Calculated properties

formula & symmetry & system & functional & calculated bandgap energy [eV] \\
\hline
rhombohedral In$_2$SeS & R3m, #160 & 2D sheet, 2 layers & PBE+D3(BJ) & 1.20 \\